Simulation summary

Q: What does r2SCAN meta-GGA give for Y2Rh2Cu (Immm)?
A: The computed band gap is 0.0 eV.

Task: estimate the r2SCAN+rVV10 result for TiV2Se6 (C2/m).
Answer: size of the V NMR quadrupolar coupling CQ 4.57 MHz and position of the highest-frequency peak in the vanadium NQR spectrum 0.972 MHz

Task: estimate the r2SCAN meta-GGA result for TiCu2Zn3 (P4/mmm).
Answer: L* (CIELAB colour) 77, a* 3, color parameter b* 6 and C*ab 7

Q: What does r2SCAN meta-GGA give for TaCo2Pd (P4/mmm)?
A: The saturation magnetic polarisation Js is 0.20 T and the P(EF) is -83 %.